First-principles data

a-SiO2 slab with a trimethylsilyloxy surface density of 2.1/nm² and a surface OH density of 2.1/nm², etch step (*O)3Si(OSi(CH3)3) + HF(g) + H2O(g) → (*O)2SiF(OSi(CH3)3) + *OH + H2O(g) (HF breaking the Si-O back bond, with H2O as the proton's relay), four-coordinate Si site, Si-O = 1.59/1.61/1.65/1.65 Å in the initial state, 1.61 Å bond dissociates, 1.45 nm² periodic cell
functional: HSE06-D3(BJ)//r2SCAN+rVV10 with a CCSD(T) cluster correction
remark: not checked against measurements; one patch of a glass that a learned potential made; one site of one small amorphous model
simultaneous adsorption energy of both reactant molecules (below zero when bound): -0.98 eV
ΣE(isolated products) − ΣE(isolated reactants): -0.07 eV
reaction energy from separated reactants to adsorbed products: -0.47 eV